clean Co(0001), surface Co atom (bonded to 9 Co, and to Cl and Ti of the adsorbate; 0.1 Å above the adsorbate-free surface's top heavy atom; one of 2 alike) beside the adsorbed product of the step TiCl3* → TiCl2* + Cl* (earlier: TiCl4 dissociates at its bond to Cl), surface concentration Γ = 1.19 nm⁻² | RPBE ΔSCF on r2SCAN+rVV10 geometries (remark: its lab check passed, but had no case like this; its calibration, in a metal, may not carry over; the product may have lower forms; about the mean of a spin-split line) | E_B(Co 2p3/2) (E_F = 0, calibrated to one experimental line): 778.15 eV
bare Ir(111), Co atom (bonded to 6 C, and to 3 Ir of the surface) of intact adsorbed CoCp2, coverage 0.98 per nm² | r2SCAN ΔSCF on r2SCAN+rVV10 geometries (remark: its lab check passed, but had no case like this; partly dissociated, with a bond stretched by over 18%; may be in another magnetic state; its calibration, in a metal, may not carry over; less sure for a transition metal in a compound) | E_B(Co 2p3/2) (E_F = 0, calibrated to one experimental line): 778.26 eV
bare CoSi2(111), ending in a Si-Co-Si trilayer, surface Co atom (bonded to 7 Si, and to Ti of the adsorbate; 0.6 Å below the adsorbate-free surface's top heavy atom) beside reacted TiI4 (split into I3Ti (on Co and Si) and I (on Co and Si)), coverage 0.91 per nm² | RPBE ΔSCF on r2SCAN+rVV10 geometries (remark: its lab check passed, but had no case like this; its calibration, in a metal, may not carry over; other products may be lower) | E_B(Co 2p3/2) (E_F = 0, calibrated to one experimental line): 778.48 eV